Simulation summary

Formula  Theory  Remark  Energy difference between substitutional Hf and the most stable state of Hf there [eV]  Energy of the Hf_Rh–V_Rh pair relative to the most stable Hf state there [eV]  Energy penalty for Hf as an interstitial or interstitialcy relative to its most stable state there [eV]
Hf diffusion along the Σ5 (310)[001] symmetric tilt grain boundary in fcc Rh  RPBE  the same calculation in r2SCAN missed its lab check  0.00  1.13  0.78